Calculated properties

Task: estimate the r²SCAN+rVV10 with HSE06 band edges result for a LaOBr/MoO3 van der Waals heterostructure (remark: this method failed a lab check: barrier for holes).
Answer: valence band offset of MoO3 with respect to LaOBr -1.71 eV

Task: estimate the r²SCAN+rVV10 with HSE06 band edges result for a ZrSe2/ZrSeS van der Waals heterostructure (remark: this method failed a lab check: barrier for holes).
Answer: valence band offset of ZrSeS with respect to ZrSe2 -0.253 eV